Calculated properties

DFT (r2SCAN) run on CaGeSe2 [P4/mmm] finished: gap slope with pressure = -44.2 meV/GPa, calculated gap slope with log volume = 2.51 eV, calculated least direct gap slope with log volume = 2.51 eV, hydrostatic bulk modulus = 56.9 GPa
DFT (r2SCAN) run on Sc3Ag2Au [P4/mmm] (remark: metallic, and in good metals electrons carry most of the heat) finished: bulk over shear modulus = 2.60, longitudinal sound speed = 4.38 km/s, transverse sound speed = 2.21 km/s, mean sound speed = 2.48 km/s, Debye temperature = 273 K, minimum lattice thermal conductivity = 0.67 W/(m K)
DFT (r2SCAN) run on HfFe5 [F-43m] finished: states at Fermi level with spin-orbit coupling = 0.38 per eV per atom, cohesive energy with spin-orbit coupling = 4.98 eV/atom
r2SCAN+rVV10 run on C₂₀H₂₀MnN₆O₁₀ [#2] finished: mean Bader basin volume (Mn) = 10.1 Å³, mean Bader basin volume (C) = 9.9 Å³, mean Bader basin volume (O) = 16.3 Å³, mean Bader basin volume (N) = 11.9 Å³, mean Bader basin volume (H) = 4.5 Å³
DFT (r2SCAN) run on La₂CuIn [#225] finished: states at the Fermi level per eV per atom of its element (La 5d) = 1.11, states at the Fermi level per eV per atom of its element (La 4f) = 0.092, states at the Fermi level per eV per atom of its element (Cu 3d) = 0.19, states at the Fermi level per eV per atom of its element (In 5s) = 0.029, states at the Fermi level per eV per atom of its element (In 5p) = 0.68
r2SCAN+rVV10 run on Tl₂U₂S₅ [#64] finished: mean Bader basin volume (Tl) = 30.2 Å³, mean Bader basin volume (U) = 18.7 Å³, mean Bader basin volume (S) = 25.3 Å³
DFT (r2SCAN) run on Ba₂NiRuGa₆ [#166] finished: volume = 21.4 Å³ per atom
DFT (r2SCAN) run on Cs₂TlSc₃F₁₂ [#166] finished: energy above hull = 13 meV/atom, cohesive energy = 5.20 eV/atom, density = 4.11 g/cm³, formation energy with spin-orbit coupling = -3.744 eV/atom
r2SCAN+U run on BiCrUO₆ [#163] finished: electrons per atom (filled shells, Bi 6s) = 1.9, band centre from the valence band top (filled shells, Bi 6s) = -8.36 eV, electrons per atom (filled shells, Bi 6p) = 1.2, band centre from the valence band top (filled shells, Bi 6p) = -4.27 eV, electrons per atom (filled shells, Cr 3d) = 4.1, band centre from the valence band top (filled shells, Cr 3d) = -2.04 eV
r2SCAN+U shifted to the HSE06 gap run on UNpCl₆ [#148] finished: refractive index at 589 nm (across c) = 1.85, refractive index at 589 nm (along c) = 1.91
hybrid DFT (HSE06) run on Ra2Cu(OH)6 [P21/c] finished: calculated band gap = 4.16 eV
DFT (r2SCAN) run on Ti₆IrP₂ [#189] finished: states at the Fermi level = 0.74 per eV per atom
DFT (r2SCAN) run on CrFe₂Ir₉ [#123] finished: net moment = 0.00 μB per atom
DFT (r2SCAN) run on Nb₂Mn₅AlB₂ [#127] finished: magnetisation = 0.74 T, spin polarisation at Fermi level = -40 %
r2SCAN+U run on spinel Li₂ZnMn₃O₈ finished: bulk over shear modulus = 2.00, longitudinal sound speed = 7.22 km/s, transverse sound speed = 3.96 km/s, mean sound speed = 4.41 km/s, Debye temperature = 615 K, minimum lattice thermal conductivity = 1.9 W/(m K)
DFT (r2SCAN) run on YCu3Pt4O12 [Im-3] finished: volume = 10.7 Å³ per atom
DFT (r2SCAN) run on CaPdCu₂Si [#44] finished: elastic constant (C44) = 44.3 GPa, elastic constant (C55) = 41.3 GPa, elastic constant (C66) = 40.5 GPa
DFT (r2SCAN) run on Sc₂Ir₃Sn₂ [#160] finished: states at Fermi level with spin-orbit coupling = 0.33 per eV per atom
DFT (r2SCAN) run on CsLiSO₃·2H₂O [#8] finished: shear modulus = 10.0 GPa, Young's modulus = 26.6 GPa, Poisson ratio = 0.33, density = 2.79 g/cm³, hydrostatic bulk modulus = 26.0 GPa, universal anisotropy index = 1.7
DFT (r2SCAN) run on Fr2KGa9 [I-4m2] finished: energy above hull = 0.0 meV/atom, density = 5.96 g/cm³, formation energy with spin-orbit coupling = -0.191 eV/atom
DFT (r2SCAN) run on Y₂Ir₄AlGe₃ [#115] finished: electrons per atom (filled shells, Y 4d) = 2.0, band centre from the Fermi level (filled shells, Y 4d) = -2.90 eV, electrons per atom (filled shells, Ir 5d) = 8.1, band centre from the Fermi level (filled shells, Ir 5d) = -3.12 eV, electrons per atom (filled shells, Al 3p) = 2.0, band centre from the Fermi level (filled shells, Al 3p) = -4.02 eV
r2SCAN+U run on Ca₂MnCr₂O₈·2H₂O [#2] finished: distance to the next valence band of its spin = 0.00 eV
DFT (r2SCAN) run on NdSmO₂Cl₂ [#99] finished: electron density of states mass = 0.53 m_e, effective density of conduction states at 300 K = 9.6e+18 per cm³, distance to the next conduction band = 0.40 eV, hole mass = 2.2 m_e, hole density of states mass = 10 m_e, effective density of valence states at 300 K = 8.2e+20 per cm³
DFT (r2SCAN) run on ThCr2Si2-type RbCo₂Se₂ [#139] finished: mean electron mass = 6.80 electron masses